Ra2FeHP4O14 in P1 by r2SCAN+U => mean-field critical temperature 3.8 K, TCW -3.8 K, energy width of the spin-wave spectrum 0.39 meV, spin-wave velocity along the fastest direction 0.29 km/s, spin-wave velocity along the slowest direction 0.03 km/s